Q: What does HSE06+D3 give for a freestanding sheet of HfW2O8 (P-3m1, #164) (2-layer slab)?
A: The ionization potential is 10.17 eV.

Q: What does optB86b-vdW give for the (11-20) facet of InGa4NAs4 (R3m, #160) (7.8 Å thick film)?
A: The ionization potential is 5.23 eV.

Q: What does TM give for the (11-20) surface of Cd5S4Se (R-3m) (7.7 Å film)?
A: The ionization potential is 5.20 eV.

Q: What does HISS give for the (010) facet of SnGeSeTe (Cc, #9) (4.2 Å thick film)?
A: The ionization potential is 5.21 eV.

Task: estimate the DFT-HSE06 result for the (100) facet of Hg4ZnS5 (I-4m2, #119) (4.1 Å thick film).
Answer: ionization potential 5.99 eV

Q: What does SG4 give for the (100) facet of Rb5Cl4I (I4/mmm, #139) (9.6 Å thick film)?
A: The ionization potential is 4.59 eV.

Task: estimate the DFT (LDA) result for a (11-20)-oriented film of K2CuCoH6 (roughly 11 angstroms thick, using the ordered phase's crystallographic axes, outermost hydrogen atoms replaced by chlorine).
Answer: ionization potential 5.25 eV

Q: What does r2SCAN+rVV10 give for the (010) facet of Cd4HgS4Se (Cm, #8) (6.2 Å thick film)?
A: The ionization potential is 5.96 eV.

Q: What does HLE16 give for the (001) facet of PbTe2 (Pa-3, #205) (3.8 Å thick film)?
A: The ionization potential is 4.96 eV.

Task: estimate the HSE03 result for the (11-20) facet of GaAlAsSb (R3m, #160) (6.3 Å thick film).
Answer: ionization potential 5.29 eV

Task: estimate the sX-LDA result for a sheet of Al2Si2P3Br3 (P31m) (3 layers) (remark: doubtful).
Answer: ionization potential 6.58 eV

Task: estimate the DFT-HSE06 result for the (110) facet of half-Heusler TiRhSb (F-43m, #216) (6.4 Å thick film).
Answer: ionization potential 4.40 eV